Computed values

Cu2ZnSnO4 (P-3m1), -0.8% biaxial strain in the (0001) plane by DFT (PBEsol) -> lattice constant a 3.221 Å, lattice constant c 11.51 Å, density 6.025 g/cm³, mean distance to the nearest neighbour 1.886 Å, shortest distance from O to its first shell of neighbours 1.763 Å, longest distance from O to its first shell of neighbours 1.877 Å